Computed values

Compound & Symmetry & System & Method & Remark & Result \\
\hline
Sn2Pt2S6TeSe & P1 & - & r2SCAN+D3(BJ) & - & m$_{h}$* (harmonic average over directions) 0.502 m_0 \\
Mg$_{2}$Al & Cmcm, no. 63 & - & RPA@r2SCAN & - & E$_{form}$ 0.01 eV per atom \\
Mn$_{5}$Fe & Amm2, no. 38 & - & PBEsol & - & E$_{form}$ -0.05 eV per atom \\
S1 Se1 Te2 W2 & P3m1 & - & RPA@r2SCAN & - & E$_{form}$ -0.42 eV per atom \\
PbCr$_{2}$O$_{5}$ & P2$_{1}$/m, no. 11 & - & r2SCAN & not the ground state & magnetization M 0.00 μ_B/atom \\
NaAgGaBO$_{4}$ & I$\bar{4}$, no. 82 & - & r2SCAN & - & lattice parameter a 4.874 Å; c-axis lattice parameter 7.366 Å; theoretical density 5.226 g/cm3; average distance from each atom to its closest neighbor 1.749 Å \\
BaCa$_{5}$ZrO$_{8}$ & Immm, no. 71 & - & HSE06 & - & computed band gap 5.06 eV \\
C6Cl2N2S4 & P21/c & - & HSEsol & - & computed band gap 1.29 eV \\
TaMnIr$_{2}$ & Pmmm, no. 47 & P = 6 GPa & r2SCAN & not the ground state & N(E) within ~0.4 eV of E$_{F}$ 0.589 states/eV per atom; spin polarization near E$_{F}$ -4.82 %; largest on-site spin moment 3.022 Bohr magnetons \\
Ni$_{2}$CoCuIn$_{8}$ & P422, no. 89 & - & r2SCAN & - & C$_{33}$ 83.29 GPa; C$_{44}$ 24.52 GPa; Poisson's ratio (Voigt–Reuss–Hill average) 0.361; speed of sound (longitudinal, polycrystalline) 3.621 km s⁻¹; isotropic aggregate V$_{S}$ 1.689 km s⁻¹; θ$_{D}$ from the mean sound velocity 213.6 K \\
Mn$_{2}$GeSe$_{4}$ & I$\bar{4}$2m, no. 121 & - & PBEsol+SOC & - & magnetization M 0.00 μ_B/atom \\
MgLi2GeS4 & I-42m & - & r2SCAN & - & C$_{33}$ 54.25 GPa; C$_{44}$ 24.84 GPa; Poisson's ratio (Voigt–Reuss–Hill average) 0.305; speed of sound (longitudinal, polycrystalline) 5.464 km s⁻¹; isotropic aggregate V$_{S}$ 2.894 km s⁻¹; θ$_{D}$ from the mean sound velocity 350.6 K \\